## amorphous SiO2 with 4.1 OH/nm², reaction HexSH → C6H13S* + H* (by S-H scission, opening one of the surface's Si-O bonds; HexSH = hexanethiol), 1.45 nm² of surface per supercell
r2SCAN+rVV10 results
remark: one patch of a glass that a learned potential made; the slab has a lower form
r(H–O) for the bond formed, product structure: 0.98 Å
r(S–Si) for the bond formed, product structure: 2.12 Å

## amorphous Al2O3 with 7.2 OH per nm², reaction C4H10O3P* + H2O → BuPO3H2 + OH* at a full inhibitor layer of butylphosphonic acid (bound by BuPO3H2 + OH* → PC4H10O3* + H2O; 5.4 per nm²), 1.11 nm² cell
r2SCAN+rVV10 results
remark: one patch of a glass that a learned potential made; other bonds change too; the reference surface relaxed to a lower form; the slab has a lower form
r(H–O) for the bond formed, product structure: 1.01 Å
r(O–Al) for the bond formed, product structure: 1.78 Å